DFT results

We ran r2SCAN on PuCmFe4 in P-3m1 and found that its bulk modulus B0 is 89 GPa.